Task: estimate the DFT (r2SCAN) result for the Ba-Pd-In compound Ba2Pd3In6 in P-62m.
Answer: volume-normalized absorption cross section of a small nanosphere in water (400–700 nm) 25 μm²/μm³ and volume-normalized absorption cross section of a small nanosphere in water (700–1350 nm) 4.3 μm²/μm³

Task: estimate the DFT (r2SCAN) result for the Hf-Ta-W compound HfTa5W6 in Immm.
Answer: volume-normalized absorption cross section of a small nanosphere in water (400–700 nm) 15 μm²/μm³ and volume-normalized absorption cross section of a small nanosphere in water (700–1350 nm) 4.6 μm²/μm³

Task: estimate the DFT (r2SCAN) result for nickel phosphide (Ni5P4) in P63mc.
Answer: volume-normalized absorption cross section of a small nanosphere in water (400–700 nm) 15 μm²/μm³ and volume-normalized absorption cross section of a small nanosphere in water (700–1350 nm) 4.4 μm²/μm³

Q: What does DFT (r2SCAN) give for SrPdP in I41md?
A: The volume-normalized absorption cross section of a small nanosphere in water (400–700 nm) is 23 μm²/μm³ and the volume-normalized absorption cross section of a small nanosphere in water (700–1350 nm) is 13 μm²/μm³.

Q: What does r2SCAN+rVV10 give for Y3PdTe2 in C2/m?
A: The volume-normalized absorption cross section of a small nanosphere in water (400–700 nm) is 13 μm²/μm³ and the volume-normalized absorption cross section of a small nanosphere in water (700–1350 nm) is 15 μm²/μm³.

Task: estimate the DFT (r2SCAN) result for RhZn3 in Pmmn.
Answer: volume-normalized absorption cross section of a small nanosphere in water (400–700 nm) 20 μm²/μm³ and volume-normalized absorption cross section of a small nanosphere in water (700–1350 nm) 5.8 μm²/μm³

Task: estimate the DFT (r2SCAN) result for the Ta-V-W compound Ta3V2W4 in P-3m1.
Answer: volume-normalized absorption cross section of a small nanosphere in water (400–700 nm) 12 μm²/μm³ and volume-normalized absorption cross section of a small nanosphere in water (700–1350 nm) 4.8 μm²/μm³

Q: What does DFT (r2SCAN) give for Hf2Pd5Pt in Pbam?
A: The volume-normalized absorption cross section of a small nanosphere in water (400–700 nm) is 5.8 μm²/μm³ and the volume-normalized absorption cross section of a small nanosphere in water (700–1350 nm) is 1.2 μm²/μm³.